As dopant occupying Si site 1 in layer 3 of an amorphous Ti₀.₅₀(Si,Ge)0.50 contact to Si₀.₅Ge₀.₅ (2 Ge and 2 Si nearest neighbors, sample 1) | r2SCAN | volume change on adding the dopant: 2.78 Å3 | remaining energy difference once the dopant is removed: 0.0013 eV | magnitude of the volume change remaining once the dopant is removed: 0.21 Å3
sample 10 of silicon contacted by amorphous Ti₀.₅₀Si₀.₅₀ with the Si atom at site 2 of plane 1 (adjacent to 2 Ti and 2 Si) replaced by Sb | r2SCAN | volume change on adding the dopant: 4.29 Å3 | remaining energy difference once the dopant is removed: 0.0011 eV | magnitude of the volume change remaining once the dopant is removed: 0.074 Å3